DFT results

(101) facet of SiO2 (α-cristobalite) terminated by OCH3 at an areal density of 4.9 nm⁻², band of the symmetric C-H stretch of CH3 bonded to O (8 modes per cell), 1.6 nm² per periodic cell by PBEsol (remark: not checked against measurements) → integrated IR absorption intensity per cell, polarised along the surface normal 130 km/mol
splitting of CH3N(C)CH2CNC* into co-products CH3N(C)CH2C* and CN* on the (111) face of nickel by rev-vdW-DF2 (remark: this method missed its lab check) → transition-state energy relative to the adsorbed reactant 0.45 eV
AlN (wurtzite), Mg content 12.5% and Zr content 12.5% of cation sites, σ = 0, single SQS configuration, Al36Mg6Zr6N48 by LDA → static dielectric constant perpendicular to c at fixed strain 9.38, static dielectric constant along c at fixed strain 13.59
GeTe (germanium telluride) in R3m, (11-20) cleavage, polar rhombohedral structure, cut between atomic planes 2.09 Å apart, with Ge and Te outermost on both sides by r2SCAN (remark: not checked against measurements) → relaxed W_sep (1×1 cell, total for the two surfaces) 0.711 J/m2, unrelaxed cleavage energy (total for both faces) 1.114 J/m2, maximum traction under rigid separation 7.48 GPa, opening displacement at peak traction 0.6 Å, unrelaxed cleavage energy per broken bond 0.46 eV
reaction Rh(EtCp)(chd)* → Rh(cyclo[C(CHCH3)CHCHCHCH])(chd)* + H* on Rh(111), chd: 1,3-cyclohexadiene by r²SCAN+rVV10//rev-vdW-DF2 (remark: this method puts whole depositions too far uphill; the slab's lower magnetic state isn't used) → ΔE of reaction with adsorbates at infinite separation -2.43 eV
amorphous Si3N4 surface with 4.3 NH2 nm⁻² and 4.3 NH nm⁻², reaction [C2F3O2]* + HfCp(NMe2)3 → NMe2* + [C2F3O2]Hf(C5H5)(NMe2)2 (HfCp(NMe2)3 = (cyclopentadienyl)tris(dimethylamido)hafnium) at a full inhibitor layer of CF3COOH (bound by CF3COOH + NH2* → C2O2F3* + NH3; 3.4 per nm²), in-plane cell area 1.16 nm² by r²SCAN+rVV10 (remark: one patch of a glass that a learned potential made; the slab has a lower form) → d(Hf–O) of the reacting pair at the TS 3.71 Å, d(N–Si) of the reacting pair at the TS 2.64 Å, d(Hf–N) of the reacting pair at the TS 2.28 Å, d(O–Si) of the reacting pair at the TS 1.79 Å
monoclinic HfO2 in P21/c, Nb on Hf's site next to a vacancy of O, on the O site with 3 Hf neighbours at a mean 2.08 Å, net spin 1 μB at charge +2 and 0 μB at charge +1 by r2SCAN (remark: such barriers missed their lab check, and real ones can be far lower) → classical electron capture barrier at charge +2 from the configuration coordinate diagram 0.27 eV, Marcus barrier for electron capture in charge state +2 0.22 eV
Si0.5Ge0.5(100), with OH on each dimer's Si and H on its Ge, on alternate sides of the row, etch step (*Ge)2(*GeH)Si(OH) + HCl(g) → (*Ge)2(*GeH)SiCl + H2O(g) (HCl replacing OH), at the Si that starts bonded to O at 1.66, Ge at 2.39, Ge at 2.39 and Ge at 2.46 Å, whose 1.66 Å bond breaks, 1.22 nm² cell by transition-state theory on HSE06-D3(BJ)//r²SCAN+rVV10 with a ωB97M-V cluster correction (remark: r2SCAN+rVV10 missed its lab check on barriers; one random arrangement of the alloy) → log10 of the reaction rate per free site in s⁻¹ from the gas phase at 1 Torr and 25 °C -6.4, log10 of the reaction rate per free site in s⁻¹ from the gas phase at 1 Torr and 250 °C -2.7, log10 of the reaction rate per free site in s⁻¹ from the gas phase at 1 Torr and 600 °C -0.6, log₁₀ of the surface reaction rate constant k (s⁻¹) from the adsorbed state at 25 °C -2.6, log₁₀ of the surface reaction rate constant k (s⁻¹) from the adsorbed state at 250 °C 3.8, log₁₀ of the surface reaction rate constant k (s⁻¹) from the adsorbed state at 600 °C 7.2